Computed values

α-cristobalite SiO2(101) with 4.9 single silanols per nm², band of the Si-O stretch of OH bonded to Si (mixed with the bend of OH bonded to Si; motion of the slab's own bonds; the lower in wavenumber of 2 such; 2 modes per cell) at the reacting site before the step O-SiMe3* + SiH2(NEt2)2 → O-SiH2(NEt2)* + SiMe3(NEt2) (earlier: SiMe3(NMe2) binds at O-H and loses NMe2 as HNMe2), 1.6 nm² cell | rev-vdW-DF2 (remark: not checked against measurements) | infrared intensity (per cell, field normal to the surface) 180 km/mol